Calculated properties

| Compound | Space group | Method | Remark | Result |
|---|---|---|---|---|
| tetragonal PtCrMo₂N | P4/mmm, #123 | HSE06 | doubtful | largest spin moment on one atom 2.947 μB |
| trigonal NaKCsP | P3̄m1, #164 | GGA-PBEsol | - | shear modulus (Hill average) 7.48 GPa; Young's modulus (Hill average) 18.12 GPa; elastic constant C11 33.20 GPa; elastic constant C12 11.03 GPa; elastic constant C13 7.85 GPa |